Relaxed structures from a DFT study of these cases:
- a 2-atom Ti cluster on monolayer MoTe2
- a single Ti adatom on monolayer MoTe2
- a 3-atom Ti cluster on monolayer MoTe2
- a 4-atom Ti cluster on monolayer MoTe2
- a 5-atom Ti cluster on monolayer MoTe2
- a 6-atom Ti cluster on monolayer MoTe2

They can include metastable forms and reference structures, such as a clean host or a free molecule. Learned potentials proposed many of the starting structures, and made any amorphous part.

A slab (Mo16Te32Ti, net moment 4 μB), relaxed in r2SCAN+rVV10:
49
Lattice="14.1584 0 0 7.0792 12.2615 0 0 0 22.1" pbc="T T F"
Te 5.301 1.019 1.989
Te 8.855 1.017 1.993
Te 12.402 1.02 2.047
Te 3.532 4.081 1.99
Te 7.074 4.085 2
Te 10.617 4.089 1.973
Te 14.165 4.1 1.975
Te 8.85 7.15 1.972
Te 5.308 7.16 1.994
Te 12.395 7.155 1.981
Te 15.935 7.16 1.994
Te 7.085 10.232 2.049
Te 10.634 10.217 1.973
Te 14.169 10.22 1.993
Te 17.708 10.224 2.002
Te 1.737 1.002 2.063
Mo 7.075 0.008 3.783
Mo 5.297 3.058 3.791
Mo 8.857 3.062 3.785
Mo 12.396 3.128 3.777
Mo 15.908 3.113 3.796
Mo 3.545 6.123 3.784
Mo 7.081 6.14 3.785
Mo 10.614 6.128 3.767
Mo 14.158 6.131 3.779
Mo 8.91 9.17 3.776
Mo 12.39 9.195 3.779
Mo 15.94 9.203 3.791
Mo 19.442 9.181 3.812
Mo 10.652 12.219 3.794
Mo 17.672 12.248 3.812
Mo 21.203 12.245 3.873
Te 5.318 1.018 5.587
Te 8.82 1.029 5.59
Te 1.825 1.052 5.607
Te 12.293 1.108 5.618
Te 3.541 4.096 5.588
Te 7.079 4.087 5.573
Te 10.608 4.114 5.577
Te 14.152 4.118 5.6
Te 5.301 7.125 5.59
Te 8.867 7.131 5.577
Te 12.389 7.152 5.566
Te 15.927 7.153 5.572
Te 7.108 10.097 5.613
Te 10.643 10.196 5.599
Te 14.158 10.217 5.572
Te 17.688 10.212 5.612
Ti 21.169 12.223 7.274

A slab (Mo16Te32Ti, net moment 4 μB), relaxed in PBEsol:
49
Lattice="13.9651 0 0 6.9826 12.0942 0 0 0 21.7983" pbc="T T F"
Te 5.237 1.006 1.922
Te 8.726 1.006 1.922
Te 3.49 4.033 1.922
Te 6.982 4.031 1.948
Te 10.474 4.034 1.921
Te 13.966 4.039 1.919
Te 5.234 7.054 1.922
Te 8.731 7.054 1.921
Te 12.223 7.057 1.936
Te 15.708 7.057 1.937
Te 10.481 10.075 1.919
Te 13.966 10.075 1.937
Te 17.452 10.076 1.921
Te 1.737 1.003 1.987
Te 12.224 1.006 1.981
Te 6.984 10.083 1.981
Mo 6.981 0.009 3.731
Mo 5.22 3.014 3.737
Mo 8.745 3.014 3.736
Mo 12.223 3.068 3.74
Mo 15.708 3.067 3.742
Mo 3.498 6.042 3.731
Mo 10.467 6.043 3.73
Mo 13.965 6.038 3.739
Mo 6.983 6.066 3.736
Mo 8.768 9.052 3.74
Mo 12.211 9.075 3.739
Mo 15.721 9.076 3.74
Mo 19.167 9.052 3.743
Mo 10.51 12.07 3.742
Mo 17.422 12.073 3.742
Mo 20.94 12.09 3.78
Te 5.256 1.007 5.549
Te 8.707 1.008 5.548
Te 3.5 4.048 5.549
Te 6.982 4.031 5.523
Te 10.464 4.05 5.547
Te 5.226 7.036 5.548
Te 8.74 7.037 5.548
Te 12.218 7.054 5.535
Te 15.712 7.055 5.535
Te 13.965 10.079 5.535
Te 1.838 1.061 5.572
Te 12.128 1.062 5.558
Te 13.965 4.037 5.561
Te 6.984 9.972 5.559
Te 10.478 10.076 5.561
Te 17.454 10.078 5.561
Ti 20.941 12.091 7.08

A slab (Mo16Te32Ti, net moment 4 μB), relaxed in rev-vdW-DF2:
49
Lattice="14.1524 0 0 7.0762 12.2564 0 0 0 22.0907" pbc="T T F"
Te 1.752 1.011 2.037
Te 5.302 1.018 1.971
Te 8.842 1.018 1.968
Te 12.387 1.026 2.025
Te 3.533 4.083 1.97
Te 7.072 4.083 1.989
Te 10.612 4.089 1.96
Te 14.157 4.097 1.96
Te 5.303 7.148 1.968
Te 8.847 7.146 1.96
Te 12.388 7.152 1.975
Te 15.923 7.155 1.98
Te 7.082 10.214 2.025
Te 10.627 10.212 1.961
Te 14.158 10.212 1.98
Te 17.695 10.216 1.973
Mo 7.074 0.007 3.783
Mo 5.292 3.055 3.789
Mo 8.857 3.056 3.784
Mo 12.39 3.121 3.782
Mo 15.91 3.104 3.793
Mo 3.543 6.123 3.783
Mo 7.075 6.143 3.784
Mo 10.607 6.124 3.774
Mo 14.153 6.123 3.787
Mo 8.898 9.169 3.783
Mo 12.379 9.196 3.787
Mo 15.934 9.2 3.79
Mo 19.433 9.17 3.8
Mo 10.644 12.227 3.794
Mo 17.658 12.244 3.8
Mo 21.21 12.245 3.835
Te 5.319 1.018 5.604
Te 8.818 1.024 5.606
Te 12.295 1.086 5.607
Te 3.542 4.098 5.604
Te 7.076 4.085 5.582
Te 10.604 4.108 5.598
Te 14.151 4.099 5.616
Te 5.296 7.124 5.606
Te 8.86 7.13 5.598
Te 12.382 7.148 5.588
Te 15.923 7.151 5.591
Te 7.088 10.105 5.607
Te 10.626 10.205 5.616
Te 14.155 10.214 5.591
Te 17.692 10.215 5.619
Te 1.851 1.069 5.66
Ti 21.169 12.222 7.166

A slab (Mo16Te32Ti2, net moment 6 μB), relaxed in r2SCAN+rVV10:
50
Lattice="14.1584 0 0 7.0792 12.2615 0 0 0 22.1" pbc="T T F"
Te 12.383 0.932 1.884
Te 15.981 7.199 1.936
Te 1.772 1.026 2.01
Te 5.295 1.019 2.016
Te 8.84 1.007 1.982
Te 3.524 4.114 2.021
Te 7.06 4.096 1.983
Te 10.583 4.105 1.974
Te 5.319 7.152 1.998
Te 8.841 7.175 1.968
Te 7.101 10.223 2.021
Te 10.644 10.212 2.025
Te 14.158 10.212 1.991
Te 17.694 10.201 1.987
Te 14.115 4.106 2.087
Te 12.424 7.112 2.096
Mo 12.242 2.852 3.73
Mo 14.119 0.035 3.795
Mo 1.805 3.024 3.814
Mo 5.316 3.067 3.796
Mo 8.823 3.058 3.763
Mo 7.103 6.146 3.789
Mo 10.513 6.14 3.808
Mo 17.678 6.198 3.801
Mo 14.367 6.264 3.834
Mo 5.31 9.193 3.786
Mo 8.873 9.18 3.811
Mo 12.43 9.226 3.822
Mo 15.918 9.197 3.795
Mo 14.162 12.245 3.792
Mo 17.726 12.25 3.761
Mo 10.613 12.259 3.821
Te 13.96 4.049 5.368
Te 1.755 0.993 5.633
Te 5.323 1.025 5.591
Te 8.859 1.017 5.557
Te 12.352 0.959 5.639
Te 3.592 4.132 5.602
Te 7.096 4.089 5.576
Te 10.574 4.058 5.556
Te 12.384 7.142 5.598
Te 5.348 7.167 5.579
Te 8.821 7.166 5.639
Te 7.079 10.223 5.571
Te 10.637 10.209 5.608
Te 14.178 10.234 5.617
Te 17.707 10.241 5.568
Te 16.067 7.266 5.719
Ti 15.747 3.318 7.239
Ti 14.314 5.875 7.279

A slab (Mo16Te32Ti2, net moment 2 μB), relaxed in PBEsol:
50
Lattice="13.9651 0 0 6.9826 12.0942 0 0 0 21.7983" pbc="T T F"
Te 12.213 0.945 1.858
Te 5.221 0.997 1.939
Te 8.701 0.995 1.908
Te 3.481 4.044 1.941
Te 6.948 4.036 1.918
Te 10.412 4.058 1.857
Te 15.718 7.048 1.93
Te 5.275 7.077 1.895
Te 17.443 10.049 1.92
Te 13.946 10.073 1.93
Te 1.761 1.055 1.992
Te 13.937 4.015 2.006
Te 12.271 7.038 2.005
Te 8.763 7.07 1.957
Te 7.018 10.102 1.957
Te 10.498 10.088 1.968
Mo 12.036 2.922 3.657
Mo 5.227 3.001 3.732
Mo 8.716 3.03 3.696
Mo 3.542 6.089 3.718
Mo 6.987 6.057 3.726
Mo 5.253 9.068 3.723
Mo 15.675 9.074 3.729
Mo 13.955 12.083 3.739
Mo 17.455 12.087 3.693
Mo 3.506 0.01 3.778
Mo 13.941 0.047 3.752
Mo 1.783 3.066 3.79
Mo 10.491 5.996 3.755
Mo 14.046 6.056 3.79
Mo 8.76 9.085 3.766
Mo 12.246 9.084 3.777
Te 13.711 3.884 5.449
Te 8.729 1.008 5.506
Te 12.159 0.972 5.548
Te 6.99 4.025 5.514
Te 8.742 7.044 5.54
Te 5.288 7.086 5.541
Te 6.983 10.098 5.536
Te 17.453 10.091 5.505
Te 1.742 1.04 5.615
Te 5.253 1.015 5.569
Te 10.412 3.997 5.552
Te 3.583 4.139 5.587
Te 12.254 7.027 5.609
Te 15.855 7.094 5.596
Te 10.49 10.083 5.583
Te 13.981 10.089 5.577
Ti 15.543 3.513 7.188
Ti 14.315 5.651 7.177

A slab (Mo16Te32Ti2, net moment 2 μB), relaxed in rev-vdW-DF2:
50
Lattice="14.1524 0 0 7.0762 12.2564 0 0 0 22.0907" pbc="T T F"
Te 12.376 0.961 1.906
Te 10.557 4.109 1.906
Te 5.343 7.17 1.942
Te 5.291 1.011 1.98
Te 8.82 1.008 1.955
Te 1.779 1.069 2.039
Te 3.535 4.096 1.984
Te 7.046 4.091 1.96
Te 14.126 4.071 2.045
Te 12.43 7.132 2.045
Te 15.931 7.143 1.979
Te 8.878 7.164 2
Te 7.108 10.235 2
Te 10.636 10.225 2.01
Te 14.135 10.207 1.976
Te 17.68 10.186 1.961
Mo 12.207 2.963 3.711
Mo 8.832 3.071 3.747
Mo 17.69 12.244 3.745
Mo 3.554 0.011 3.826
Mo 14.124 0.038 3.803
Mo 5.301 3.04 3.781
Mo 1.81 3.116 3.837
Mo 7.08 6.139 3.777
Mo 10.629 6.082 3.805
Mo 14.226 6.138 3.838
Mo 3.592 6.162 3.771
Mo 5.32 9.19 3.776
Mo 8.874 9.206 3.814
Mo 12.405 9.204 3.825
Mo 15.894 9.2 3.779
Mo 14.14 12.247 3.788
Te 13.909 3.946 5.522
Te 5.323 1.028 5.626
Te 8.844 1.021 5.561
Te 12.323 0.983 5.603
Te 7.085 4.079 5.572
Te 10.55 4.051 5.605
Te 3.633 4.186 5.645
Te 8.858 7.141 5.598
Te 5.358 7.18 5.6
Te 16.06 7.187 5.647
Te 7.077 10.229 5.595
Te 10.628 10.219 5.637
Te 14.167 10.224 5.629
Te 17.689 10.226 5.568
Te 1.765 1.058 5.663
Te 12.416 7.127 5.662
Ti 15.757 3.602 7.291
Ti 14.54 5.718 7.285

A slab (Mo16Te32Ti3), relaxed in r2SCAN+rVV10:
51
Lattice="14.1584 0 0 7.0792 12.2615 0 0 0 22.1" pbc="T T F"
Te 5.278 1.018 1.948
Te 3.521 4.062 1.949
Te 7.08 4.087 1.926
Te 10.637 4.061 1.948
Te 8.836 7.182 1.947
Te 1.761 1.017 2.023
Te 8.881 1.018 1.95
Te 12.396 1.017 2.023
Te 5.322 7.181 1.951
Te 12.385 7.15 2.016
Te 15.93 7.152 2.014
Te 7.079 10.227 2.023
Te 14.16 10.22 2.015
Te 14.159 4.142 2.071
Te 10.666 10.19 2.071
Te 17.651 10.191 2.072
Mo 7.077 0.089 3.735
Mo 5.315 3.068 3.733
Mo 8.845 3.069 3.734
Mo 3.614 6.086 3.736
Mo 7.082 6.125 3.734
Mo 10.536 6.084 3.735
Mo -0.001 0 3.828
Mo 3.557 0.022 3.81
Mo 10.605 0.022 3.812
Mo 1.796 3.069 3.81
Mo 12.361 3.068 3.811
Mo 14.161 6.227 3.825
Mo 12.472 9.149 3.825
Mo 15.846 9.147 3.827
Mo 5.322 9.173 3.812
Mo 8.837 9.17 3.811
Te 7.08 4.087 5.528
Te 1.779 1.027 5.611
Te 12.38 1.028 5.613
Te 5.315 1.076 5.569
Te 8.842 1.076 5.567
Te 3.589 4.065 5.567
Te 10.568 4.065 5.569
Te 14.158 4.134 5.606
Te 5.353 7.12 5.566
Te 8.805 7.12 5.57
Te 7.08 10.208 5.613
Te 10.659 10.195 5.606
Te 17.659 10.195 5.607
Te 12.175 7.029 5.662
Te 16.143 7.028 5.672
Te 14.158 10.465 5.668
Ti 14.156 6.652 7.268
Ti 12.835 8.935 7.267
Ti 15.482 8.94 7.267

A slab (Mo16Te32Ti3, net moment 2 μB), relaxed in r2SCAN+rVV10:
51
Lattice="14.1584 0 0 7.0792 12.2615 0 0 0 22.1" pbc="T T F"
Te 8.849 0.948 1.907
Te 12.389 0.949 1.907
Te 1.761 1.035 2.022
Te 5.32 1.035 2.022
Te 3.539 4.079 2.011
Te 7.093 4.11 2.03
Te 14.15 4.106 2.022
Te 5.297 7.146 1.988
Te 15.947 7.147 1.982
Te 8.819 7.192 1.999
Te 12.408 7.184 2.004
Te 7.085 10.21 1.998
Te 10.619 10.24 1.998
Te 14.15 10.208 1.998
Te 17.698 10.199 2.011
Te 10.62 4.108 2.084
Mo 3.541 0.001 3.803
Mo 10.618 0.018 3.775
Mo 8.782 2.853 3.761
Mo 12.463 2.857 3.759
Mo 5.305 3.081 3.813
Mo 15.93 3.082 3.814
Mo 3.54 6.128 3.803
Mo 7.044 6.198 3.813
Mo 14.204 6.189 3.804
Mo 10.604 6.323 3.819
Mo 5.319 9.174 3.794
Mo 8.858 9.241 3.808
Mo 12.378 9.237 3.807
Mo 15.918 9.172 3.792
Mo 14.204 12.247 3.788
Mo 21.194 12.248 3.787
Te 10.624 4.037 5.346
Te 8.859 0.946 5.642
Te 12.381 0.949 5.64
Te 1.752 1.019 5.577
Te 5.329 1.018 5.577
Te 3.538 4.087 5.607
Te 7.113 4.091 5.581
Te 14.122 4.097 5.582
Te 5.278 7.162 5.617
Te 8.778 7.249 5.637
Te 12.458 7.227 5.618
Te 15.957 7.161 5.615
Te 7.064 10.235 5.591
Te 14.171 10.23 5.59
Te 17.697 10.216 5.559
Te 10.62 10.261 5.614
Ti 9.285 5.182 7.44
Ti 11.917 5.202 7.531
Ti 10.553 5.364 9.419

A slab (Mo16Te32Ti3, net moment 4 μB), relaxed in r2SCAN+rVV10:
51
Lattice="14.1584 0 0 7.0792 12.2615 0 0 0 22.1" pbc="T T F"
Te 14.132 4.125 1.948
Te 10.637 10.17 1.943
Te 5.315 1.024 2.015
Te 8.847 1.012 2.002
Te 12.382 1.028 1.989
Te 1.824 1.052 2.039
Te 3.546 4.099 2.011
Te 7.089 4.094 1.99
Te 10.611 4.091 1.99
Te 8.849 7.143 1.99
Te 5.3 7.157 2.006
Te 12.396 7.155 2.018
Te 15.915 7.151 2.015
Te 7.082 10.208 1.986
Te 14.15 10.207 2.015
Te 17.689 10.212 2.017
Mo 5.343 3.094 3.8
Mo 8.851 3.063 3.792
Mo 12.401 3.099 3.772
Mo 15.85 3.182 3.786
Mo 7.082 6.132 3.793
Mo 10.613 6.127 3.793
Mo 14.15 6.113 3.813
Mo 17.689 6.146 3.805
Mo 8.883 9.19 3.772
Mo 12.366 9.198 3.812
Mo 15.914 9.187 3.813
Mo 19.464 9.196 3.804
Mo 10.673 12.122 3.783
Mo 14.169 12.248 3.802
Mo 17.69 12.257 3.803
Mo 21.228 12.253 3.758
Te 1.811 1.044 5.521
Te 5.31 1.018 5.571
Te 8.842 1.023 5.596
Te 12.394 1.041 5.556
Te 3.54 4.095 5.58
Te 7.097 4.097 5.599
Te 10.619 4.085 5.58
Te 14.121 4.084 5.647
Te 5.309 7.148 5.595
Te 12.38 7.147 5.594
Te 15.92 7.149 5.607
Te 8.849 7.153 5.581
Te 7.104 10.222 5.553
Te 14.151 10.215 5.604
Te 17.688 10.213 5.602
Te 10.597 10.183 5.651
Ti 14.12 1.354 7.78
Ti 8.292 11.537 7.779
Ti 20.564 11.875 9.166

A slab (Mo16Te32Ti3), relaxed in PBEsol:
51
Lattice="13.9651 0 0 6.9826 12.0942 0 0 0 21.7983" pbc="T T F"
Te 5.206 1.006 1.885
Te 8.759 1.006 1.883
Te 3.474 4.005 1.885
Te 6.982 4.031 1.865
Te 10.491 4.005 1.884
Te 5.251 7.083 1.884
Te 8.714 7.082 1.885
Te 1.74 1.004 1.96
Te 12.226 1.004 1.961
Te 13.965 4.083 2.01
Te 12.219 7.054 1.963
Te 15.712 7.054 1.963
Te 6.983 10.086 1.96
Te 10.519 10.052 2.01
Te 13.965 10.08 1.963
Te 17.412 10.053 2.01
Mo 6.983 0.096 3.686
Mo 5.244 3.028 3.683
Mo 8.72 3.028 3.683
Mo 3.575 5.999 3.686
Mo 6.982 6.039 3.683
Mo 10.392 5.999 3.685
Mo 0.001 0 3.772
Mo 3.512 0.023 3.757
Mo 10.453 0.024 3.757
Mo 1.776 3.029 3.758
Mo 12.189 3.03 3.757
Mo 13.966 6.131 3.784
Mo 5.247 9.041 3.757
Mo 8.718 9.041 3.757
Mo 12.292 9.029 3.783
Mo 15.638 9.029 3.783
Te 5.242 1.063 5.533
Te 8.723 1.064 5.533
Te 3.542 4.008 5.533
Te 6.982 4.032 5.491
Te 10.423 4.008 5.532
Te 5.282 7.023 5.533
Te 8.683 7.022 5.532
Te 1.756 1.013 5.565
Te 12.21 1.013 5.564
Te 13.965 4.066 5.566
Te 12.002 6.929 5.604
Te 15.93 6.929 5.604
Te 6.983 10.067 5.565
Te 10.504 10.061 5.567
Te 17.426 10.061 5.565
Te 13.965 10.33 5.604
Ti 13.965 6.55 7.204
Ti 12.654 8.82 7.204
Ti 15.278 8.821 7.203

A slab (Mo16Te32Ti3), relaxed in rev-vdW-DF2:
51
Lattice="14.1524 0 0 7.0762 12.2564 0 0 0 22.0907" pbc="T T F"
Te 5.278 1.019 1.929
Te 8.874 1.019 1.929
Te 3.522 4.061 1.929
Te 7.076 4.085 1.911
Te 10.631 4.061 1.929
Te 5.32 7.176 1.929
Te 8.832 7.176 1.929
Te 1.762 1.018 2.004
Te 12.39 1.018 2.004
Te 12.383 7.149 2.007
Te 15.922 7.149 2.007
Te 7.076 10.221 2.004
Te 14.152 10.215 2.007
Te 14.152 4.137 2.051
Te 10.659 10.188 2.051
Te 17.646 10.188 2.051
Mo 7.076 0.095 3.734
Mo 5.311 3.067 3.733
Mo 8.841 3.067 3.733
Mo 3.62 6.081 3.734
Mo 7.076 6.123 3.733
Mo 10.533 6.081 3.735
Mo 0 0 3.822
Mo 3.557 0.022 3.806
Mo 10.595 0.021 3.806
Mo 1.797 3.07 3.806
Mo 12.355 3.07 3.806
Mo 14.152 6.21 3.834
Mo 5.316 9.165 3.806
Mo 8.836 9.165 3.806
Mo 12.454 9.152 3.834
Mo 15.851 9.152 3.834
Te 7.076 4.085 5.543
Te 1.779 1.027 5.622
Te 12.374 1.027 5.622
Te 5.312 1.076 5.585
Te 8.84 1.076 5.585
Te 3.588 4.063 5.585
Te 10.565 4.063 5.585
Te 14.152 4.119 5.624
Te 5.351 7.118 5.585
Te 8.801 7.118 5.585
Te 7.076 10.202 5.622
Te 10.643 10.197 5.624
Te 17.662 10.197 5.625
Te 12.171 7.027 5.673
Te 16.133 7.027 5.672
Te 14.152 10.459 5.672
Ti 14.153 6.653 7.296
Ti 12.838 8.93 7.296
Ti 15.467 8.93 7.295

A slab (Mo16Te32Ti3, net moment 4 μB), relaxed in PBEsol:
51
Lattice="13.9651 0 0 6.9826 12.0942 0 0 0 21.7983" pbc="T T F"
Te 1.751 1.011 1.947
Te 5.236 1 1.943
Te 8.727 0.999 1.934
Te 12.216 1.009 1.948
Te 3.484 4.034 1.942
Te 6.981 4.03 1.948
Te 10.475 4.034 1.924
Te 13.971 4.052 1.89
Te 5.229 7.058 1.934
Te 8.731 7.054 1.923
Te 12.232 7.062 1.95
Te 15.705 7.062 1.949
Te 6.982 10.075 1.949
Te 10.495 10.074 1.89
Te 13.968 10.07 1.949
Te 17.45 10.075 1.925
Mo 0.005 0.004 3.739
Mo 5.227 3.018 3.747
Mo 8.741 3.012 3.74
Mo 12.265 3.074 3.708
Mo 15.659 3.058 3.726
Mo 10.472 6.047 3.731
Mo 13.972 6.022 3.748
Mo 6.979 6.064 3.739
Mo 17.453 6.054 3.745
Mo 8.796 9.083 3.709
Mo 12.2 9.089 3.748
Mo 19.161 9.07 3.739
Mo 10.477 12.032 3.727
Mo 13.97 12.088 3.746
Mo 17.437 12.06 3.74
Mo 15.723 9.078 3.755
Te 5.227 0.992 5.534
Te 3.472 4.03 5.534
Te 6.987 4.034 5.534
Te 10.491 4.036 5.528
Te 8.74 7.066 5.529
Te 12.218 7.054 5.536
Te 1.744 1.007 5.607
Te 8.724 1.004 5.551
Te 12.215 1.026 5.564
Te 13.96 4.012 5.589
Te 5.231 7.052 5.551
Te 15.707 7.052 5.552
Te 6.994 10.065 5.56
Te 10.454 10.084 5.59
Te 13.961 10.076 5.553
Te 17.47 10.086 5.588
Ti 19.675 11.351 7.736
Ti 13.893 1.342 7.756
Ti 8.116 11.35 7.754

A slab (Mo16Te32Ti3, net moment 4 μB), relaxed in rev-vdW-DF2:
51
Lattice="14.1524 0 0 7.0762 12.2564 0 0 0 22.0907" pbc="T T F"
Te 14.163 4.106 1.934
Te 10.639 10.209 1.93
Te 1.769 1.022 1.997
Te 5.303 1.015 1.989
Te 8.845 1.013 1.977
Te 12.383 1.021 1.999
Te 3.528 4.086 1.994
Te 7.072 4.085 1.991
Te 10.612 4.088 1.96
Te 8.845 7.146 1.96
Te 5.299 7.156 1.983
Te 12.395 7.154 1.986
Te 15.921 7.157 1.989
Te 7.076 10.213 1.998
Te 14.16 10.209 1.988
Te 17.69 10.21 1.98
Mo 8.916 9.2 3.749
Mo 0.01 0.002 3.801
Mo 5.3 3.06 3.799
Mo 8.856 3.053 3.787
Mo 12.426 3.123 3.753
Mo 15.864 3.093 3.784
Mo 7.073 6.144 3.789
Mo 10.61 6.127 3.774
Mo 14.161 6.107 3.793
Mo 17.687 6.137 3.798
Mo 12.371 9.209 3.791
Mo 15.928 9.196 3.803
Mo 19.429 9.19 3.801
Mo 10.614 12.191 3.776
Mo 17.665 12.23 3.795
Mo 14.159 12.251 3.794
Te 5.294 1.003 5.588
Te 8.835 1.022 5.611
Te 12.375 1.047 5.611
Te 3.518 4.083 5.592
Te 7.082 4.089 5.592
Te 10.628 4.094 5.581
Te 14.143 4.078 5.64
Te 5.303 7.142 5.612
Te 12.381 7.149 5.585
Te 15.915 7.147 5.609
Te 8.86 7.161 5.581
Te 7.098 10.195 5.622
Te 10.604 10.21 5.635
Te 14.146 10.211 5.606
Te 17.695 10.219 5.642
Te 1.765 1.015 5.692
Ti 19.885 11.514 7.838
Ti 14.02 1.348 7.869
Ti 8.145 11.502 7.866

A slab (Mo16Te32Ti4, net moment 4 μB), relaxed in r2SCAN+rVV10:
52
Lattice="14.1584 0 0 7.0792 12.2615 0 0 0 22.1" pbc="T T F"
Te 5.309 1.028 1.974
Te 8.836 1.015 1.96
Te 12.386 1.015 1.966
Te 3.521 4.1 2.035
Te 7.07 4.091 1.975
Te 10.609 4.087 1.964
Te 15.926 7.143 2.01
Te 5.324 7.161 1.961
Te 8.864 7.159 1.984
Te 7.093 10.227 1.98
Te 10.628 10.222 1.965
Te 14.162 10.219 1.963
Te 17.695 10.205 1.98
Te 1.765 1.07 2.058
Te 14.151 4.089 2.096
Te 12.432 7.121 2.067
Mo 10.609 0.005 3.757
Mo 5.324 3.046 3.781
Mo 12.302 3.021 3.8
Mo 8.846 3.055 3.759
Mo 7.086 6.14 3.769
Mo 10.58 6.09 3.797
Mo 3.564 6.172 3.788
Mo 5.329 9.192 3.768
Mo 8.87 9.209 3.778
Mo 12.398 9.249 3.775
Mo 15.9 9.207 3.772
Mo 10.657 12.239 3.779
Mo 21.195 12.247 3.795
Mo 14.153 12.254 3.772
Mo 15.944 3.108 3.868
Mo 14.24 6.135 3.864
Te 12.341 7.194 5.545
Te 17.699 10.23 5.545
Te 1.779 0.947 5.553
Te 5.319 1.016 5.584
Te 8.84 1.015 5.558
Te 12.341 0.978 5.595
Te 7.099 4.085 5.558
Te 10.557 4.067 5.602
Te 3.65 4.179 5.649
Te 5.355 7.179 5.574
Te 8.835 7.161 5.577
Te 7.08 10.201 5.579
Te 10.63 10.219 5.593
Te 14.16 10.226 5.59
Te 16.064 7.204 5.694
Te 13.952 3.968 5.764
Ti 1.831 3.145 7.245
Ti 14.255 6.137 7.235
Ti 16.362 5.364 8.337
Ti 14.108 4.011 8.581

A slab (Mo16Te32Ti4, net moment 2 μB), relaxed in r2SCAN+rVV10:
52
Lattice="14.1584 0 0 7.0792 12.2615 0 0 0 22.1" pbc="T T F"
Te 5.318 1.018 1.942
Te 8.841 1.018 1.965
Te 12.387 1.021 1.971
Te 3.521 4.079 2.036
Te 7.068 4.091 1.978
Te 10.617 4.088 1.962
Te 12.417 7.126 2.04
Te 5.324 7.16 1.954
Te 8.861 7.157 1.977
Te 7.087 10.227 1.981
Te 10.628 10.228 1.97
Te 14.162 10.216 1.968
Te 17.697 10.213 1.966
Te 1.768 1.075 2.067
Te 14.178 4.078 2.124
Te 15.921 7.128 2.052
Mo 3.601 0 3.768
Mo 7.061 0.001 3.766
Mo 5.316 3.005 3.761
Mo 12.307 3.024 3.807
Mo 8.855 3.063 3.755
Mo 3.606 6.145 3.785
Mo 10.588 6.101 3.79
Mo 7.08 6.155 3.767
Mo 5.312 9.193 3.766
Mo 8.861 9.204 3.774
Mo 12.394 9.226 3.773
Mo 15.923 9.235 3.777
Mo 21.188 12.246 3.796
Mo 17.694 12.259 3.759
Mo 1.815 3.099 3.905
Mo 14.162 6.14 3.872
Te 8.838 1.018 5.547
Te 7.088 4.079 5.536
Te 1.777 0.921 5.57
Te 5.322 1.016 5.599
Te 12.344 0.983 5.597
Te 10.558 4.075 5.599
Te 5.357 7.183 5.58
Te 8.834 7.16 5.572
Te 12.295 7.209 5.576
Te 16.059 7.205 5.614
Te 7.075 10.196 5.572
Te 10.628 10.23 5.572
Te 14.156 10.234 5.578
Te 17.707 10.239 5.561
Te 3.667 4.174 5.715
Te 13.965 3.988 5.757
Ti 1.843 3.072 7.248
Ti 14.218 6.214 7.258
Ti 16.557 5.48 8.083
Ti 14.156 4.142 8.514

A slab (Mo16Te32Ti4, net moment 2 μB), relaxed in r2SCAN+rVV10:
52
Lattice="14.1584 0 0 7.0792 12.2615 0 0 0 22.1" pbc="T T F"
Te 5.286 1.026 1.946
Te 8.889 1.018 1.946
Te 10.634 4.019 1.901
Te 1.771 1.016 2.038
Te 12.394 1.011 2.048
Te 3.52 4.059 1.955
Te 7.094 4.082 1.971
Te 14.149 4.099 2.022
Te 5.328 7.18 1.951
Te 8.842 7.185 1.983
Te 15.925 7.158 2.022
Te 7.067 10.229 2.023
Te 17.688 10.202 2.044
Te 14.192 10.254 1.991
Te 12.342 7.174 2.081
Te 10.627 10.205 2.057
Mo 7.095 0.105 3.736
Mo 5.3 3.052 3.749
Mo 10.5 5.944 3.749
Mo 3.618 6.088 3.733
Mo 3.579 0.018 3.815
Mo 8.899 3.04 3.753
Mo 12.353 3.094 3.81
Mo 15.929 3.083 3.811
Mo 7.068 6.141 3.754
Mo 14.171 6.124 3.814
Mo 5.309 9.179 3.82
Mo 8.806 9.211 3.828
Mo 15.905 9.201 3.823
Mo 12.481 9.295 3.83
Mo 7.084 12.248 3.835
Mo 17.663 12.255 3.818
Te 7.089 4.079 5.519
Te 12.216 7.097 5.473
Te 1.791 1.03 5.603
Te 12.375 1.026 5.595
Te 5.33 1.071 5.583
Te 8.844 1.062 5.589
Te 10.582 4.029 5.639
Te 3.577 4.076 5.57
Te 14.145 4.091 5.632
Te 5.333 7.119 5.584
Te 8.814 7.124 5.569
Te 16.067 7.059 5.572
Te 7.058 10.214 5.636
Te 10.619 10.221 5.628
Te 17.687 10.2 5.644
Te 14.191 10.438 5.624
Ti 14.114 6.594 7.325
Ti 12.81 8.953 7.336
Ti 15.479 8.917 7.361
Ti 14.111 8.107 9.433

A slab (Mo16Te32Ti4, net moment 4 μB), relaxed in r2SCAN+rVV10:
52
Lattice="14.1584 0 0 7.0792 12.2615 0 0 0 22.1" pbc="T T F"
Te 12.466 1.087 1.915
Te 5.296 7.069 1.916
Te 15.945 7.088 1.943
Te 1.808 1.022 2.03
Te 8.8 1.066 1.969
Te 7.049 4.092 1.985
Te 10.63 4.096 1.981
Te 14.182 4.088 2.022
Te 12.399 7.128 1.982
Te 8.813 7.156 2.014
Te 10.578 10.227 1.983
Te 14.132 10.219 2.008
Te 7.055 10.253 2.023
Te 5.325 0.998 2.066
Te 3.561 4.066 2.054
Te 17.701 10.243 2.051
Mo 10.679 0.285 3.727
Mo 14.146 0.082 3.806
Mo 1.779 3.052 3.829
Mo 5.356 3.058 3.843
Mo 8.823 3.135 3.77
Mo 12.395 3.06 3.794
Mo 7.026 6.111 3.802
Mo 10.619 6.13 3.774
Mo 14.188 6.141 3.803
Mo 17.714 6.161 3.806
Mo 5.396 8.982 3.757
Mo 15.822 9.035 3.758
Mo 8.836 9.209 3.801
Mo 12.309 9.167 3.761
Mo 10.627 12.219 3.843
Mo 14.195 12.251 3.828
Te 17.707 10.31 5.191
Te 1.786 1.018 5.622
Te 8.9 1.179 5.604
Te 3.551 4.085 5.598
Te 7.097 4.109 5.623
Te 10.627 4.122 5.574
Te 14.153 4.095 5.597
Te 8.833 7.146 5.567
Te 12.371 7.13 5.576
Te 14.036 10.093 5.605
Te 7.053 10.244 5.59
Te 10.589 10.176 5.618
Te 5.346 0.988 5.654
Te 12.443 1.071 5.683
Te 5.299 7.08 5.69
Te 15.947 7.109 5.684
Ti 16.154 9.54 7.235
Ti 19.105 9.393 7.324
Ti 17.494 11.87 7.357
Ti 14.647 11.955 7.354
